Calculated properties

Q: What does HSE06 on r2SCAN geometries give for a Ga atom (bonded to 5 O; 2.48 Å from the defect) at interstitial H (charge +1; as a hydroxyl; nearest metals Ga at 2.5 Å, In at 2.9 Å, In at 2.9 Å, Ga at 3.0 Å and Ga at 3.2 Å) in amorphous In-Ga oxide (In:Ga = 1:2) (remark: such values missed their lab check; a learned potential made the glass; the structure isn't a minimum in HSE06)?
A: The ⁷¹Ga quadrupolar coupling constant C_Q is -17.8 MHz.

Task: estimate the LAK on r2SCAN geometries result for an O atom (bonded to 2 In and 1 Ga; 3.98 Å from the defect) at an O vacancy (charge 0; the missing O was bonded to 2 In and 2 Zn; nearest metals Zn at 1.8 Å, In at 1.9 Å, Zn at 2.1 Å, In at 2.4 Å and Ga at 3.4 Å) in amorphous In-Ga-Zn-O (In:Ga:Zn = 4:2:3) (remark: such values missed their lab check; a learned potential made the glass).
Answer: ¹⁷O NMR quadrupolar coupling parameter C_Q 4.53 MHz

Task: estimate the DFT (r2SCAN) result for an In atom (neighbours O at 2.11, 2.14, 2.16 and 2.19 Å; H at 2.33 Å; nearest metal Ga at 2.85 Å; 2.17 Å from the defect) with the most spin in its sphere at an O vacancy with one H 2.8 Å away (charge 0; as H on metal; the missing O was bonded to 1 In and 2 Ga; the metals nearest to the vacant site are Ga at 2.1 Å, In at 2.2 Å, Ga at 2.6 Å, In at 2.8 Å and Ga at 3.2 Å) in amorphous In-Ga mixed oxide with a molar In-to-Ga ratio of 1:5 (remark: not checked against measurements; a learned potential made the glass; this method's Ga and In couplings were 30 to 70% too small in two measured radicals; the isotropic part lacks core polarization; this form is never the stable one in HSE06).
Answer: a_iso(¹¹⁵In) 4606 MHz, principal hyperfine parameter Aii of ¹¹⁵In (smallest in magnitude) 4528 MHz, ¹¹⁵In hyperfine interaction along the principal axis of second-strongest coupling 4537 MHz and principal value of A(¹¹⁵In) with the largest magnitude 4754 MHz

Task: estimate the hybrid DFT (HSE06) result for the Se_As–Va_As center in gallium monoarsenide (GaAs) (net magnetization 1 μB (q = -1), 0 μB (q = -2), metastable geometry for q = -1) (remark: one charge is never the lowest (negative U); the same atoms are lower as another defect; it has rearranged away from the named sites; such energies were too low in their lab check).
Answer: vertical PL energy, conduction band electron captured by the defect at q = -1 0.53 eV, vertical excitation energy from the defect level to the CBM, initial charge state -2 0.86 eV, vertical emission energy for recombination of a valence band hole with the defect in charge state -2 0.49 eV and vertical optical ionization energy, hole to the valence band, initial charge state -1 0.82 eV

Q: What does HSE06 on r2SCAN+rVV10 geometries give for cubic rocksalt (B1) GaN with lithium and tantalum substituting 4.17% and 4.17% of the cations, respectively (zero external stress, random alloy modelled by one Ga44Li2Ta2N48 SQS) (remark: not checked against measurements)?
A: The ΔE_VBM with respect to the wurtzite phase (aligned at anion sites) is -0.07 eV and the LUMO level relative to the wurtzite phase's LUMO, aligned at the anions is -1.02 eV.

Task: estimate the optB88-vdW//rev-vdW-DF2 result for ring adsorbate cyclo[CH2CH2CH2CH2CH2] on MoSi2(110), tetragonal, Mo/Si-terminated (remark: the same calculation in rev-vdW-DF2 missed its lab check).
Answer: binding energy to the surface (negative if bound) -0.70 eV and reaction energy of formation from gaseous CH4 and gaseous H2 2.78 eV

Task: estimate the r2SCAN ΔSCF on r2SCAN+rVV10 geometries result for a C atom (bonded to O and 2 C, and to Pd of the surface; C-O 1.34 Å, C-C 1.43 to 1.49 Å, C-surface Pd 2.23 Å) of intact adsorbed acetylacetone (enol) on clean Pd(111) (at a coverage of 0.95/nm²) (remark: its lab check passed, but had no case like this).
Answer: BE(C 1s) relative to the Fermi edge with single-line experimental calibration 285.82 eV

Q: What does transition-state theory with Eckart tunneling on CCSD(T)//ωB97X-D3(BJ) give for the homogeneous gas-phase protolytic reaction between InClI2 and HI producing InI3 and HCl (remark: the same calculation in ωB97M-V missed its lab check on rates; overstated, as the saddle lies below the reactants; its basis overbinds saddles with such heavy atoms, so the barrier is probably too low)?
A: The log10(k∞/cm³ molecule⁻¹ s⁻¹) at 100 °C is -11.9, the log10(k∞/cm³ molecule⁻¹ s⁻¹) at 200 °C is -12.3, the log10(k∞/cm³ molecule⁻¹ s⁻¹) at 300 °C is -12.5 and the log10(k∞/cm³ molecule⁻¹ s⁻¹) at 400 °C is -12.6.

Task: estimate the r2SCAN+rVV10 result for cubic rocksalt (B1) Al0.67Sc0.33N with calcium and titanium substituting 4.17% and 4.17% of the cations, respectively (zero external stress, random alloy modelled by one Al28Sc16Ti2Ca2N48 SQS) (remark: the same calculation in HSE06 missed its lab check).
Answer: calculated band gap (counting any defect levels) 1.21 eV

Task: estimate the r2SCAN ΔSCF result for a Ga atom (with a share of the trapped electrons; neighbours O at 1.86, 1.91 and 1.93 Å; nearest metal Ga at 2.43 Å; 2.82 Å from the defect) at an O vacancy holding one H (charge -1; as H on metal; the missing O was bonded to 1 Ga and 3 Zn; nearest metals Zn at 1.9 Å, Zn at 2.0 Å, Ga at 2.1 Å, Zn at 2.7 Å and Ga at 2.8 Å) in amorphous In-Ga-Zn-O (In:Ga:Zn = 1:3:6) (remark: not checked against measurements; a learned potential made the glass; metals trap two of the electrons, and in HSE06 such forms are almost never as stable as charge +1; without the cell's charged background, about 0.2 eV higher per unit of positive charge).
Answer: EB(Ga 2p) − ⟨EB(Ga 2p, defect-free film)⟩ -0.24 eV

Task: estimate the BEEF-vdW on rev-vdW-DF2 geometries result for an ordered monolayer of the carboxylic acid C13H10O2 (R-COOH → RCOO* + H*, R = biphenyl-4-yl, H* on a surface anion) on bare (10-10) surface of GaN (coverage 4.06 molecules nm⁻², 2 per surface cell) (remark: not checked against measurements).
Answer: SAM formation energy per molecule vs the unfunctionalized surface and gas-phase precursor (negative if exothermic) -3.48 eV

Task: estimate the PW6B95-D3(BJ)//ωB97X-D3(BJ) result for the product complex of the gas-phase protolysis Co(EtCp)2 + N2H4 → Co(NH2NH)(EtCp) + EtCpH (doublet; EtCpH: 1-ethylcyclopentadiene) (remark: not checked against measurements).
Answer: enthalpy change from the free reactants at 298 K 73.6 kJ/mol